Simulation summary

Within HISS, Bi substituting for Sb in Ca2Sb2O7 (Fd-3m) (1 in 8) is found to have a computed occupied-unoccupied gap of 1.639 eV.
Sb substituting for S (next to 1 Pt and 2 Zr) in ZrPt2S2Se4 (Cm) (12.5% Sb) was studied in HSE06+D3(BJ), where its computed occupied-unoccupied gap equals 0.094 eV, its net spin magnetisation per cell equals 1 μ_B and its highest spin moment of any atom equals 0.250 μ_B.
Sn substituting for Sb in LiCu2SbSe4 (I-42m) (1 in 4) was studied in HSE, where its computed occupied-unoccupied gap equals 0.000 eV.
Within GGA-PBEsol, substitutional P on the S site (site 3 of 5) in Mg3Cd3S5Te (Cm, No. 8) (1 out of 15) is found to have a computed occupied-unoccupied gap of 0.000 eV.
Substitutional Ge on the As site in Th3As4 (I-43d, No. 220) (1 out of 16) was studied in HSE, where its computed occupied-unoccupied gap equals 0.000 eV.
Within HSE, neutral As on the Sb site (site 1 of 4) in ordered InP0.375As0.125Sb0.5 (Pm, No. 6) (simulation box of 32 atoms) is found to have a computed occupied-unoccupied gap of 0.016 eV.
Mg8Si8SeO23 (Pm, No. 6) was studied in HSE, where its computed occupied-unoccupied gap equals 5.463 eV.
Substitutional Sn on the Sb site in Sr2Sb (I4/mmm, No. 139) (1 out of 10) was studied in GGA-PBEsol, where its computed occupied-unoccupied gap equals 0.000 eV.
Within LDA, a neutral Pt vacancy in PtTe2 (Pa-3) (24-atom cell) is found to have a computed occupied-unoccupied gap of 0.000 eV.
Within GGA-PBEsol, Cl substituting for O (site 3 of 5) in ZnMoO4 (C2/m) (1 in 16) is found to have a computed occupied-unoccupied gap of 0.701 eV.
A neutral vacancy on the Ge sublattice (site 2 of 5) in ordered Sn0.375Ge0.625Se0.625Te0.375 (Pm, No. 6) (simulation box of 32 atoms) was studied in HSE, where its computed occupied-unoccupied gap equals 0.000 eV.
Within HSEsol, Ba2OsHO6 (Cm, No. 8) (remark: not the ground state) is found to have a computed occupied-unoccupied gap of 1.308 eV and a highest spin moment of any atom of 0.450 μ_B.
Within HSE, F substituting for O (2-fold site) in AuAsO3 (C2/m) (1 in 24) is found to have a computed occupied-unoccupied gap of 0.000 eV.
Within DD-r²SCANH, a neutral vacancy on the Mg sublattice (site 2 of 2) in Mg2CdO3 (Cc, No. 9) (simulation box of 36 atoms) is found to have a computed occupied-unoccupied gap of 1.665 eV, a net spin magnetisation per cell of 2 μ_B and a highest spin moment of any atom of 0.816 μ_B.
Substitutional Pb on the In site in In2Ga4As3Sb3 (P31m, No. 157) (1 out of 6) was studied in HISS, where its computed occupied-unoccupied gap equals 0.000 eV.
A neutral In-on-As antisite (site 1 of 4) in In3GaAs4 (P3m1) (32-atom cell) was studied in r²SCAN, where its computed occupied-unoccupied gap equals 0.000 eV.